{"compound": "CH2CHCH2* on Pt(111)", "system": "supercell area of 1.29 nm²", "method": "r2SCAN+rVV10//rev-vdW-DF2", "average formation energy per adsorbate at a coverage of 0.8 nm⁻², relative to gas-phase CH4 and H2 [eV]": 1.70, "average formation energy per adsorbate at a coverage of 1.6 nm⁻², relative to gas-phase CH4 and H2 [eV]": 1.77, "average formation energy per adsorbate at a coverage of 2.3 nm⁻², relative to gas-phase CH4 and H2 [eV]": 1.82, "average formation energy per adsorbate at a coverage of 3.1 nm⁻², relative to gas-phase CH4 and H2 [eV]": 1.87, "average formation energy per adsorbate at a coverage of 3.9 nm⁻², relative to gas-phase CH4 and H2 [eV]": 2.03, "average formation energy per adsorbate at a coverage of 4.7 nm⁻², relative to gas-phase CH4 and H2 [eV]": 2.31}
{"compound": "adlayer of CH3CH(CH2)CH3 on the Al-terminated (110) surface of Al3Ti", "system": "supercell area of 1.4 nm²", "method": "rev-vdW-DF2", "remark": "not checked against measurements", "average formation energy per adsorbate at a coverage of 0.7 nm⁻², relative to gas-phase CH4 and H2 [eV]": 2.29, "average formation energy per adsorbate at a coverage of 2.9 nm⁻², relative to gas-phase CH4 and H2 [eV]": 2.17, "average formation energy per adsorbate at a coverage of 3.6 nm⁻², relative to gas-phase CH4 and H2 [eV]": 2.18, "average formation energy per adsorbate at a coverage of 4.3 nm⁻², relative to gas-phase CH4 and H2 [eV]": 2.19, "average formation energy per adsorbate at a coverage of 5.0 nm⁻², relative to gas-phase CH4 and H2 [eV]": 2.47, "average formation energy per adsorbate at a coverage of 5.7 nm⁻², relative to gas-phase CH4 and H2 [eV]": 2.78}
{"compound": "SiCl/t-MoSi2(112), Si-terminated surface", "system": "supercell area of 1.24 nm²", "method": "optB88-vdW//rev-vdW-DF2", "remark": "not checked against measurements", "average formation energy per adsorbate at a coverage of 0.8 nm⁻², relative to gas-phase SiH4, HCl and H2 [eV]": -0.98, "average formation energy per adsorbate at a coverage of 9.7 nm⁻², relative to gas-phase SiH4, HCl and H2 [eV]": -1.03}
{"compound": "adsorbed layer of C atoms on Ru(10-15)", "system": "supercell area of 1.35 nm²", "method": "RPBE//rev-vdW-DF2", "remark": "the surface itself rearranges", "average formation energy per adsorbate at a coverage of 8.9 nm⁻², relative to gas-phase CH4 and H2 [eV]": 1.68, "average formation energy per adsorbate at a coverage of 12.6 nm⁻², relative to gas-phase CH4 and H2 [eV]": 1.84, "average formation energy per adsorbate at a coverage of 13.3 nm⁻², relative to gas-phase CH4 and H2 [eV]": 1.95}
{"compound": "F adlayer on CsCl-type RuSi (110) with a mixed Ru–Si termination", "system": "supercell area of 0.97 nm²", "method": "r2SCAN+rVV10//rev-vdW-DF2", "remark": "not checked against measurements; may be too high, as it was run without spin", "E_form per adsorbate (mean, 1.0 nm⁻², F2(g) reference) [eV]": -3.65, "E_form per adsorbate (mean, 4.1 nm⁻², F2(g) reference) [eV]": -3.57, "E_form per adsorbate (mean, 6.2 nm⁻², F2(g) reference) [eV]": -3.55, "E_form per adsorbate (mean, 8.2 nm⁻², F2(g) reference) [eV]": -3.52}
{"compound": "adlayer of Cp on Al-terminated γ-TiAl(110)", "system": "supercell area of 1.37 nm²", "method": "RPBE//rev-vdW-DF2", "remark": "not checked against measurements; the surface itself rearranges", "average formation energy per adsorbate at a coverage of 5.1 nm⁻², relative to gas-phase CH4 and H2 [eV]": 7.58}
{"compound": "layer of F adatoms on the (110) surface of CoAl with mixed Al-Co termination", "system": "supercell area of 0.91 nm²", "method": "RPBE//rev-vdW-DF2", "remark": "not checked against measurements", "E_form per adsorbate (mean, 1.1 nm⁻², F2(g) reference) [eV]": -3.21, "E_form per adsorbate (mean, 4.4 nm⁻², F2(g) reference) [eV]": -3.35, "E_form per adsorbate (mean, 8.8 nm⁻², F2(g) reference) [eV]": -3.33}
{"compound": "adlayer of Cp on Si-terminated ZrSi2(021) (axes c < a < b)", "system": "supercell area of 1.53 nm²", "method": "r2SCAN+rVV10//rev-vdW-DF2", "remark": "not checked against measurements; at best metastable in rev-vdW-DF2; a forced packing, past saturation", "average formation energy per adsorbate at a coverage of 6.6 nm⁻², relative to gas-phase CH4 and H2 [eV]": 7.21}
{"compound": "an adlayer of CH3CH(CH2)CH3 on Al/Sc-terminated Al3Sc(111)", "system": "1.16 nm² cell", "method": "optB88-vdW//rev-vdW-DF2", "remark": "not checked against measurements; the surface itself rearranges; a forced packing, past saturation", "average formation energy per adsorbate at a coverage of 6.0 nm⁻², relative to gas-phase CH4 and H2 [eV]": 2.87}
{"compound": "acac-covered Mo(111)", "system": "1.55 nm² cell, acac: acetylacetonate", "method": "r2SCAN+rVV10//rev-vdW-DF2", "remark": "not checked against measurements", "average formation energy per adsorbate at a coverage of 0.6 nm⁻², relative to gas-phase CH4, H2O and H2 [eV]": 2.64, "average formation energy per adsorbate at a coverage of 1.9 nm⁻², relative to gas-phase CH4, H2O and H2 [eV]": 2.50, "average formation energy per adsorbate at a coverage of 2.6 nm⁻², relative to gas-phase CH4, H2O and H2 [eV]": 2.79, "average formation energy per adsorbate at a coverage of 3.2 nm⁻², relative to gas-phase CH4, H2O and H2 [eV]": 3.09, "average formation energy per adsorbate at a coverage of 3.9 nm⁻², relative to gas-phase CH4, H2O and H2 [eV]": 3.51}
{"compound": "an adlayer of SiF on Si-terminated MnP-type RhSi(011) (axes b < a < c)", "system": "1.58 nm² cell", "method": "r2SCAN+rVV10//rev-vdW-DF2", "remark": "not checked against measurements", "average formation energy per adsorbate at a coverage of 0.6 nm⁻², relative to gas-phase HF, SiH4 and H2 [eV]": -1.86, "average formation energy per adsorbate at a coverage of 2.5 nm⁻², relative to gas-phase HF, SiH4 and H2 [eV]": -2.16, "average formation energy per adsorbate at a coverage of 5.1 nm⁻², relative to gas-phase HF, SiH4 and H2 [eV]": -2.06, "average formation energy per adsorbate at a coverage of 7.6 nm⁻², relative to gas-phase HF, SiH4 and H2 [eV]": -1.88, "average formation energy per adsorbate at a coverage of 10.1 nm⁻², relative to gas-phase HF, SiH4 and H2 [eV]": -1.69}
{"compound": "OH* on Cu(111)", "system": "supercell area of 0.9 nm²", "method": "rev-vdW-DF2", "average formation energy per adsorbate at a coverage of 1.1 nm⁻², relative to gas-phase H2O and H2 [eV]": -0.09, "average formation energy per adsorbate at a coverage of 4.4 nm⁻², relative to gas-phase H2O and H2 [eV]": -0.01, "average formation energy per adsorbate at a coverage of 6.7 nm⁻², relative to gas-phase H2O and H2 [eV]": 0.00, "average formation energy per adsorbate at a coverage of 8.9 nm⁻², relative to gas-phase H2O and H2 [eV]": 0.00, "average formation energy per adsorbate at a coverage of 13.3 nm⁻², relative to gas-phase H2O and H2 [eV]": 0.27, "average formation energy per adsorbate at a coverage of 14.4 nm⁻², relative to gas-phase H2O and H2 [eV]": 0.39}